DFT results

A Zr atom (bonded to 5 O at 2.08 to 2.18 Å, 1 F at 2.24 Å and 1 N at 2.73 Å; bonded to the added F; 2.7 Å into the amorphous ZrO2 from the electrode's outer plane) at F on O's site (1.9 Å into the amorphous ZrO2 from the electrode's outer plane) in a stack of metal-insulator-metal stack (amorphous ZrO2, TiN(001) electrodes, O excess of 5.2 atoms/nm²) was studied in LAK ΔSCF on r2SCAN geometries (remark: atoms' shifts narrowly missed their lab check; one small model of the interface; a final state screened by an electron from the metal, up to 1 eV under the poorly screened one; the oxide's binding energies are probably too high), where its difference of the Zr 3d binding energy from that of gaseous ZrF4 (the solid's counted from the Fermi level, and the gas's from the vacuum level) equals -8.69 eV.